1. hydroxylated monoclinic HfO2(-111) surface (2.3 terminal OH/nm², 2.3 bridging OH/nm²), O atom (in C9H17HfN2O3; bonded to O and C; one of 2 alike) of the adsorbed product of the step O-Hf(C5H5)(NMe2)2* + O3 → O-Hf(NMe2)2(C5H5O3)* (earlier: HfCp(NMe2)3 binds at O-H and loses NMe2 as HNMe2), 0.76 nm⁻² coverage: r2SCAN ΔSCF on r2SCAN+rVV10 geometries (remark: not checked against measurements; the product may have lower forms; less sure, as electrons probably drifted into a level that the hole pulls down) core-level O 1s binding-energy shift (relative to O bonded to O in gaseous O3) -3.34 eV, final-state (screening) part of the O 1s shift (relative to O bonded to O in gaseous O3) -2.00 eV